Calculated properties

1. Li2Co2TeO6 (C2/m): PBE+U magnetic moment per atom 0.5 μB/atom
2. BiRbCl6 (R-3m), at the lattice parameters of CsBiCl6: HSEsol calculated E_gap 1.8 eV